{"formula": "wurtzite AlN", "sg": "P63mc", "case": "Ca on Al's site next to Mg on Al's site, charge -1, spin 1/2, about Cs symmetry, nucleus: Al with 4 N at 1.88 to 1.90 Å, 3.22 Å from the atom with the most spin", "xc": "r2SCAN on HSE06 geometries", "²⁷Al C_Q [MHz]": 2.22, "Voronoi atomic spin population ρ [electrons]": -0.001}